First-principles data

At the HSE06+D3 level, CSe2 (Pbcn) (at 3 GPa) shows an enthalpy difference with respect to the P42/mnm structure of -18.32 meV/atom.